Simulation summary

We ran r2SCAN molecular dynamics on a recoiling N atom in Si3N4 (β-Si3N4 structure, off the threefold axes, bonded to 3 Si, 182-atom cell at 0 K, kicked along [-0.17 0.03 0.14 1], 56° from pointing at a bonded neighbour, on a line that passes 1.4 Å from the Si atom 1.0 Å ahead, one trajectory after a recoil of 20.6 eV) and found that its distance between the recoiling atom and its original site 2.67 fs into the recoil is 0.44 Å, its distance between the recoiling atom and its original site 4.02 fs into the recoil is 0.65 Å, its distance between the recoiling atom and its original site 5.41 fs into the recoil is 0.86 Å, its distance between the recoiling atom and its original site 7.64 fs into the recoil is 1.16 Å, its distance between the recoiling atom and its original site 11.77 fs into the recoil is 1.66 Å and its distance between the recoiling atom and its original site 17.56 fs into the recoil is 2.26 Å.

When a primary Ge recoil in germanium (Ge) (space group Fd-3m) (struck atom bonded to 4 Ge, 14.3 eV transferred, single event, 144 atoms per cell, 0 K, initial momentum along [-1 -0.32 -0.49], 54° off the direction to a bonded atom, Ge lying 4.7 Å downrange at a lateral offset of 0.6 Å) is calculated with r2SCAN molecular dynamics, the distance between the recoiling atom and its original site 6.68 fs into the recoil is 0.41 Å, the distance between the recoiling atom and its original site 8.56 fs into the recoil is 0.52 Å, the distance between the recoiling atom and its original site 12.41 fs into the recoil is 0.74 Å, the distance between the recoiling atom and its original site 18.49 fs into the recoil is 1.08 Å, the distance between the recoiling atom and its original site 27.13 fs into the recoil is 1.52 Å and the distance between the recoiling atom and its original site 41.17 fs into the recoil is 2.18 Å.

We ran r2SCAN molecular dynamics on a primary O recoil in silicon(IV) oxide (SiO$_{2}$) (α-quartz lattice, CN = 2 (Si), N$_{atoms}$ = 180, T = 0 K, angle of recoil to [11-20] ≈ 3°, to an outward bond vector = 22°, impact parameter b = 0.3 Å for O at 4.9 Å along the recoil direction, E$_{PKA}$ = 39.1 eV, single run) and found that its distance between the recoiling atom and its original site 314.23 fs into the recoil is 4.22 Å and its distance between the recoiling atom and its original site 468.65 fs into the recoil is 3.62 Å.

We ran r2SCAN molecular dynamics on a recoiling Si atom in Si (space group Fd-3m) (bonded to 4 Si, 144-atom cell at 0 K, kicked along [-0.33 -0.95 -1], 49° from pointing at a bonded neighbour, on a line that passes 0.9 Å from the Si atom 3.7 Å ahead, one trajectory after a recoil of 11.9 eV) and found that its distance between the recoiling atom and its original site 3.75 fs into the recoil is 0.34 Å, its distance between the recoiling atom and its original site 5.03 fs into the recoil is 0.45 Å, its distance between the recoiling atom and its original site 7.68 fs into the recoil is 0.67 Å, its distance between the recoiling atom and its original site 11.95 fs into the recoil is 1.00 Å, its distance between the recoiling atom and its original site 16.59 fs into the recoil is 1.33 Å and its distance between the recoiling atom and its original site 24.95 fs into the recoil is 1.87 Å.

We ran r2SCAN molecular dynamics on a primary O recoil in aluminum(III) oxide (Al$_{2}$O$_{3}$) (corundum lattice, primary knock-on atom with 4 bonds to Al, 190-atom simulation cell at 0 K, initial velocity along [0.96 -1 0.04 0.74], 29° off the direction of a bond partner, impact parameter 0.8 Å for the O atom 2.6 Å ahead, one run at a recoil energy of 46.9 eV) and found that its distance between the recoiling atom and its original site 311.82 fs into the recoil is 2.69 Å and its distance between the recoiling atom and its original site 469.31 fs into the recoil is 2.66 Å.

We ran r2SCAN molecular dynamics on a primary N recoil in aluminium nitride (AlN) (space group P6$_{3}$mc) (WZ, 4 bonds to Al, 192-atom cell, 0 K, knock-on ≈3° off [0001], 69° from head-on with a bonded atom, impact parameter b = 0.2 Å to Al 3.1 Å ahead, E$_{PKA}$ = 74 eV, single run) and found that its distance between the recoiling atom and its original site 292.02 fs into the recoil is 3.70 Å, its distance between the recoiling atom and its original site 438.84 fs into the recoil is 3.65 Å and its distance between the recoiling atom and its original site 657.18 fs into the recoil is 3.54 Å.

When a primary C recoil in carborundum (SiC) (space group F-43m) (struck atom bonded to 4 Si, 39.1 eV transferred, single event, 184 atoms per cell, 0 K, initial momentum along [0.32 -0.48 1], 26° off the direction to a bonded atom, Si lying 1.7 Å downrange at a lateral offset of 0.8 Å) is calculated with r2SCAN molecular dynamics, the distance between the recoiling atom and its original site 2.25 fs into the recoil is 0.55 Å, the distance between the recoiling atom and its original site 3.16 fs into the recoil is 0.75 Å, the distance between the recoiling atom and its original site 5.16 fs into the recoil is 1.10 Å, the distance between the recoiling atom and its original site 7.05 fs into the recoil is 1.34 Å, the distance between the recoiling atom and its original site 10.97 fs into the recoil is 1.86 Å and the distance between the recoiling atom and its original site 15.82 fs into the recoil is 2.51 Å.

When a primary Ge recoil in SiGe (space group F-43m) (struck atom bonded to 4 Si, 17.2 eV transferred, single event, 144 atoms per cell, 0 K, initial momentum along [0.32 -0.48 1], 26° off the direction to a bonded atom, Si lying 2.2 Å downrange at a lateral offset of 1.1 Å) is calculated with r2SCAN molecular dynamics, the distance between the recoiling atom and its original site 59.49 fs into the recoil is 2.47 Å, the distance between the recoiling atom and its original site 92 fs into the recoil is 3.19 Å, the distance between the recoiling atom and its original site 131.75 fs into the recoil is 3.51 Å, the distance between the recoiling atom and its original site 201.3 fs into the recoil is 2.85 Å, the distance between the recoiling atom and its original site 295.7 fs into the recoil is 1.69 Å and the distance between the recoiling atom and its original site 444.75 fs into the recoil is 0.11 Å.

We ran r2SCAN molecular dynamics on a primary As recoil in gallium monoarsenide (GaAs) (space group F-43m) (PKA bonded to 4 Ga, 144-atom supercell, T = 0 K, recoil about 3° off [111] and 68° from the direction to a bonded neighbor, impact parameter 2.1 Å with the Ga atom 4.2 Å ahead, single trajectory at a PKA energy of 11.9 eV) and found that its distance between the recoiling atom and its original site 680.11 fs into the recoil is 4.56 Å.